Calculated properties

formula & symmetry & case & functional & remark & surface energy [J m⁻²] \\
\hline
Cu8TlAl27As18Se18 & P-4m2 & (001) surface & r2SCAN & - & 0.47 \\
HfNbSi & #129 & (112) slab & r2SCAN & - & 2.39 \\
Ba$_{2}$CuScO$_{4}$ & #123 & (100) slab & r2SCAN & - & 0.96 \\
SrCu$_{2}$Ga & #166 & (10$\bar{1}$4) slab & PBEsol & - & 0.95 \\
Na$_{2}$GeS$_{3}$ & #14 & (010) slab & r2SCAN+rVV10 & - & 0.31 \\
Fe$_{6}$Ga & #166 & (01$\bar{1}$8) slab & r2SCAN & - & 2.36 \\
La$_{7}$YAg$_{8}$O$_{16}$ & #2 & (213) slab & r2SCAN & - & 0.58 \\
Hg$_{8}$Cd$_{3}$CrTe$_{12}$ & #1 & (100) slab & r2SCAN+rVV10 & - & 0.34 \\
Ba$_{2}$YInSe$_{5}$ & #36 & (010) slab & r2SCAN+rVV10 & - & 0.52 \\
HfZr$_{3}$C$_{4}$ & #221 & (100) slab & r2SCAN & - & 1.75 \\
CrSnSbO$_{6}$ & #102 & (111) slab & r2SCAN+U & may be polar & 1.71 \\
Hf$_{2}$TiSi$_{2}$ & #127 & (210) slab & PBEsol & - & 2.47 \\
Nd5Ir2 & C2/c & (11-1) surface & r2SCAN & - & 0.99 \\
LuAgGe & P-62m & (11-22) surface & r2SCAN & - & 1.42 \\
Ta4GeB & P4/mcc & (211) surface & r2SCAN & - & 2.88 \\
Ta$_{4}$AlGe & #97 & (211) slab & r2SCAN & - & 2.44 \\
K$_{3}$V$_{3}$O$_{8}$ & #164 & (0001) slab & r2SCAN+U+rVV10 & - & 0.53 \\
ZrGeTe$_{4}$ & #36 & (010) slab & r2SCAN+rVV10 & - & 0.19 \\
Ba$_{2}$F$_{5}$ & #166 & (02$\bar{2}$1) slab & r2SCAN+rVV10 & - & 0.41 \\
NbV5C3 & C2/m & (021) surface & r2SCAN+rVV10 & - & 3.25 \\
Cu$_{3}$O$_{2}$ & #166 & (0001) slab & r2SCAN & - & 0.30 \\
Sc$_{4}$Ir$_{7}$Ga$_{6}$ & #229 & (111) slab & r2SCAN+rVV10 & - & 1.95 \\
PrRhIn$_{2}$ & #63 & (010) slab & r2SCAN & - & 0.92 \\
SnSe$_{2}$ & #140 & (111) slab & r2SCAN+rVV10 & - & 0.33 \\
CaGe$_{4}$O$_{9}$ & #5 & (110) slab & r2SCAN & may be polar & 1.22 \\
La$_{2}$Cu$_{5}$Ga$_{3}$ & #99 & (101) slab & r2SCAN & - & 1.23 \\
CuSi$_{8}$As$_{8}$S$_{7}$ & #1 & (01$\bar{1}$) slab & r2SCAN+rVV10 & - & 0.18 \\
Ag$_{2}$HgGeTe$_{3}$S & #8 & (110) slab & r2SCAN & - & 0.25 \\
Li2BaGeTe4 (310) & I-42m, #121 & - & r2SCAN & - & 0.38 \\
Ce$_{2}$SeS & #123 & (001) slab & r2SCAN+rVV10 & - & 0.80 \\
Ba2AsS3I & Pnma & (100) surface & r2SCAN+rVV10 & - & 0.49 \\
Ca3Cu4Sn4 & Immm & (015) surface & r2SCAN & - & 0.86 \\